* monoclinic Np3TlLi2Se6 (C2/m), 237Np Mössbauer parameters: r2SCAN+rVV10 average isomer shift relative to NpAl2 23 mm/s
* monoclinic PuTlGeS3 (P2_1/m): r2SCAN+rVV10 conduction-band density-of-states effective mass 2.7 mₑ, conduction band effective density of states Nc at 300 K 1.1e+20 cm⁻³, spacing of the two lowest conduction bands in the spin channel of the CBM 0.04 eV, DOS effective mass m*_DOS (holes) 19 mₑ, 300 K effective density of valence-band states NV 2.1e+21 cm⁻³, energy offset ΔE to the next same-spin valence band 0.00 eV